Ni2InRuO6 in R3; r2SCAN+U; volume: 10.8 Å³ per atom
YRu3Ga2 in P6/mmm; DFT-r2SCAN; volume: 17.0 Å³ per atom
CaMn2O2S2Sr in P3m1; DFT-r2SCAN; magnetic moment: 0.00 μB per atom
O12Re2Sc5 in C2/m; DFT-PBE; density: 5.92 g/cm³; energy above competing phases: 54 meV/atom; cohesive energy: 6.69 eV/atom
manganic chloride in C2/m; r2SCAN+U; calculated least direct gap: 1.13 eV
Mn2CuGe in P4/mmm; DFT-r2SCAN; energy above competing phases: 48 meV/atom; states at Fermi level: 0.57 per eV per atom
LiMn3Te4 in P-3m1; DFT-r2SCAN; largest atomic moment: 4.33 μB; magnetisation: 0.25 T; size of the spin polarisation at Fermi level: 69 %; lead of parallel spins over the best other order: -24 meV per magnetic atom
BaLaMgO6Ru in F-43m; DFT-r2SCAN; formation energy: -2.63 eV per atom
Ba2MoO6V in Fm-3m; DFT-r2SCAN; largest atomic moment: 1.58 μB; magnetisation: 0.00 T; size of the spin polarisation at Fermi level: 0.0 %; lead of parallel spins over the best other order: -156.5 meV per magnetic atom
NiBe7C2 in I4/mmm; DFT-r2SCAN; volume: 7.4 Å³ per atom
LiS2Sb in Pmm2; DFT-r2SCAN; volume: 22.9 Å³ per atom
Sr2SbI in P63/mmc; DFT-r2SCAN; density: 4.34 g/cm³; energy above competing phases: 17 meV/atom; cohesive energy: 3.42 eV/atom